- monoclinic Sr₂Bi₂O₂Se₃ (space group C2/m): r2SCAN hole mass (at 13° from the normal to the bc plane) 0.25 m_e, hole mass (along b) 0.55 m_e, hole mass (at 13° from c) 1.4 m_e
- trigonal RbTlSrCl₆ (space group P3̄1c): r²SCAN+rVV10 volume 33 Å³/atom
- monoclinic Na₃PuS₄ (space group P2/c): r2SCAN mean electron effective mass 3.70 m_e
- monoclinic LiUBr₅ (space group C2/c): r²SCAN+U effective density of valence states at 300 K 2e+20 per cm³, distance to the next valence band of its spin 0.00 eV, distance to the valence top of the other spin 0.64 eV
- monoclinic CsUBS₄ (space group P2₁/m): r2SCAN other spins edge below the valence band top 0.62 eV, other spins edge above the conduction band bottom 0.85 eV
- ScHf2P3 (space group Pnma): r2SCAN mean Bader charge (Sc) 1.64 e, mean Bader charge (Hf) 1.84 e, mean Bader charge (P) -1.78 e
- Be2Si2AsP3 (space group C2): r2SCAN electron mass (at 10° from the normal to the bc plane) 0.26 m_e, electron mass (along b) 0.56 m_e, electron mass (at 10° from c) 0.58 m_e
- hexagonal Nb₃C₂As (space group P6₃/mmc): r2SCAN shear modulus 114 GPa, Young's modulus 292 GPa, Poisson ratio 0.28, density 7.86 g/cm³, hydrostatic bulk modulus 217 GPa, universal anisotropy index 1.1
- RbAgSe4 (space group P212121): r²SCAN + SOC valence spin splitting 20 meV, valence spin splitting coefficient α 0.24 eV Å, conduction spin splitting 1 meV
- orthorhombic Zn₂Ni₁₁O₁₃ (space group Immm): HSE06 sizes of the largest moments within atomic spheres (Ni) 1.69 μB
- orthorhombic KSrNb₂O₆F (space group Immm): GW (G₀W₀@r²SCAN) computed least direct gap 4.78 eV, quasiparticle weight at valence top 0.75, quasiparticle weight at conduction bottom 0.80, computed band gap with spin-orbit coupling 3.92 eV, computed least direct gap with spin-orbit coupling 4.76 eV
- monoclinic BaSr₈ (space group C2/m): r2SCAN bulk modulus 11 GPa
- hexagonal ordered Mg₀.₂₅Zn₀.₇₅ (space group P6₃/mmc): r2SCAN formation energy -0.1 eV/atom
- hexagonal AuZn₃ (space group P6₃/mmc): r2SCAN mean Bader basin volume (Au) 22.0 Å³, mean Bader basin volume (Zn) 14.1 Å³
- orthorhombic CaGaB₃O₇ (space group Cmme): r2SCAN elastic constant (C11) 336 GPa, elastic constant (C12) 117 GPa, elastic constant (C13) 70.4 GPa, elastic constant (C22) 461 GPa, elastic constant (C23) 87.7 GPa, elastic constant (C33) 405 GPa
- Co5B16 (space group Pmma): r2SCAN volume 7 Å³/atom
- Am2Ti2O5S2 (space group I4/mmm): r2SCAN quadrupole coupling size (S) 0.642 MHz, highest NQR line (S) 0.321 MHz
- triclinic C₂₀H₁₄S₂ (space group P1̄): r²SCAN+rVV10 volume 10 Å³/atom
- tetragonal ordered SrIn₀.₈Ga₀.₂ (space group P4/mmm): r2SCAN interband ε2 (0.5 eV) 22, interband ε2 (0.75 eV) 15, interband ε2 (1 eV) 13, interband ε2 (1.25 eV) 19, interband ε2 (1.5 eV) 17, interband ε2 (2 eV) 8.3
- VCr2Pt9 (space group P4/mmm): r2SCAN shear modulus 100 GPa, Young's modulus 265 GPa, Poisson ratio 0.32, density 17.9 g/cm³, hydrostatic bulk modulus 244 GPa, universal anisotropy index 0.18
- trigonal Ca₂MgS₃ (space group P3̄m1): r2SCAN gap slope with pressure -36.0 meV/GPa, computed gap slope with log volume 2.40 eV, computed least direct gap slope with log volume 1.07 eV, hydrostatic bulk modulus 66.5 GPa
- LaPN2 (space group C2/c): r2SCAN electrons per atom (filled shells, La 5d) 1.3, band centre from the valence band top (filled shells, La 5d) -3.19 eV, electrons per atom (filled shells, La 4f) 0.2, band centre from the valence band top (filled shells, La 4f) -2.14 eV, electrons per atom (filled shells, P 3p) 2.1, band centre from the valence band top (filled shells, P 3p) -4.04 eV
- K2TeF7 (space group C2/c): r2SCAN hole mass (along b) 6.0 m_e, hole mass (at 2° from a) 23 m_e
- orthorhombic lithium disilicate (Li₂Si₂O₅) (space group Ccc2): r2SCAN elastic constant (C44) 40.7 GPa, elastic constant (C55) 68.5 GPa, elastic constant (C66) 58.1 GPa